Simulation summary

compound	symmetry	system	method	remark	result
zinc-blende GaAs	F-43m	Ga on As's site next to Ga on As's site, charge -2	r2SCAN meta-GGA	-	4-atom average of the As net atomic charge (Bader) at 5.2 Å from the defect center -0.67 e
CuAu-I ordered InGaAs2	P-4m2	Sn on In's site next to Zn on Ga's site, In and Ga in alternate (001) planes (the real alloy is mostly random), charge 0	r2SCAN meta-GGA	-	Bader effective charge of an individual As atom at a distance of 4.3 Å from the defect center -0.70 e; Bader effective charge of an individual As atom at a distance of 4.5 Å from the defect center -0.68 e; 2-atom average of the Ga net atomic charge (Bader) at 5.5 Å from the defect center 0.68 e; Bader effective charge of an individual In atom at a distance of 5.5 Å from the defect center 0.70 e; Bader effective charge of an individual In atom at a distance of 6.2 Å from the defect center 0.71 e
cubic boron monophosphide	#216	arsenic on a boron site at a coherent twin boundary (CTB) on (111), a rotation twin, charge 0	r2SCAN (VASP)	-	arsenic Bader net charge at the nearest site to the fault plane 0.1 e; minimum As–P separation for the site nearest the fault plane 2.275 Å; off-center displacement of As at the site closest to the fault plane 0.05 Å; net atomic charge of As from Bader analysis, far from the fault 0.1 e; minimum As–P distance far from the fault plane 2.284 Å; off-center displacement of As far from the fault 0.01 Å
diamond-cubic germanium	#227	As<sub>Ge</sub>–Sb<sub>Ge</sub> complex, at the measured lattice, charge 0, atom: As with 5 Ge at 2.43 to 3.14 Å, part of the defect	r2SCAN meta-GGA	-	ground-state partial charge on arsenic from Bader analysis -0.40 e
zinc-blende aluminium arsenide	-	Si<sub>Al</sub>–v<sub>As</sub> complex, charge 0, atom: As with 3 Al at 2.45 to 2.47 Å and 1 Si at 2.46 Å, 2.5 Å from the defect	r2SCAN meta-GGA	the vacancy's electrons may be shared out unevenly	ground-state partial charge on arsenic from Bader analysis -1.73 e; Δq<sub>Bader</sub>(As) relative to the pristine bulk 0.26 e